Simulation summary

crystal	symmetry	system	theory	remark	smallest-magnitude principal value of the ¹¹B hyperfine tensor [MHz]	intermediate-magnitude principal value of A(¹¹B) [MHz]	boron-11 HFC principal value (largest in magnitude) [MHz]	core spin-polarisation contribution to the ¹¹B Fermi contact term [MHz]
hexagonal BN	-	boron vacancy, at the measured lattice, charge 0, spin 1/2, about C2v symmetry, nucleus: B with 3 N at 1.40 to 1.45 Å, 1.4 Å from the atom with the most spin, mean of 2 alike	hybrid DFT (HSE06)	may be spin-contaminated; in a test radical the isotropic part was over 25% off the all-electron value	4.78	-15.5	-18.0	0.83
wurtzite AlN	P6₃mc	defect pair of boron at the aluminum position and boron at the aluminum position, charge +1, spin 1/2, about C1 symmetry, nucleus: B with 3 N at 1.52 Å, part of the defect, 2.84 Å from the atom with the most spin	hybrid DFT (HSE06)	in a test radical the isotropic part was over 25% off the all-electron value	-0.58	-0.68	1.69	0.57